Task: estimate the r2SCAN meta-GGA result for P at the Si position neighboring B at the C position in 4H-silicon carbide in P63mc.
Answer: lowest energy found relative to the nearest pair (charge 0, 3.15 Å apart) 0.83 eV, lowest energy found relative to the nearest pair (charge 0, 3.61 Å apart) 0.84 eV and lowest energy found relative to the nearest pair (charge 0, 4.4 Å apart) 0.84 eV

Q: What does r2SCAN meta-GGA give for As on N's site next to Ge on Ga's site in wurtzite GaN in P63mc?
A: The lowest energy found relative to the nearest pair (charge +1, 3.23 Å apart) is 0.31 eV, the lowest energy found relative to the nearest pair (charge +1, 3.73 Å apart) is 0.20 eV, the lowest energy found relative to the nearest pair (charge +1, 3.74 Å apart) is 0.17 eV and the lowest energy found relative to the nearest pair (charge +1, 4.54 Å apart) is 0.13 eV.

Task: estimate the r2SCAN meta-GGA result for Sc at the Zr position neighboring F at the O position in monoclinic zirconium oxide.
Answer: lowest energy found relative to the nearest pair (charge 0, 4.91 Å apart) 0.29 eV and lowest energy found relative to the nearest pair (charge 0, 5.02 Å apart) 0.31 eV

Task: estimate the r2SCAN meta-GGA result for Ti at the Hf position neighboring F at the O position in ferroelectric orthorhombic hafnium dioxide.
Answer: lowest energy found relative to the nearest pair (charge +1, 3.26 Å apart) 0.19 eV, lowest energy found relative to the nearest pair (charge +1, 3.52 Å apart) 0.12 eV, lowest energy found relative to the nearest pair (charge +1, 4.02 Å apart) 0.17 eV, lowest energy found relative to the nearest pair (charge +1, 4.34 Å apart) 0.18 eV, lowest energy found relative to the nearest pair (charge +1, 4.46 Å apart) 0.19 eV and lowest energy found relative to the nearest pair (charge +1, 4.75 Å apart) 0.19 eV

Q: What does r2SCAN meta-GGA give for Hf on Al's site next to Zn on Al's site in alpha-Al2O3 in R-3c?
A: The lowest energy found relative to the nearest pair (charge 0, 3.85 Å apart) is 0.39 eV.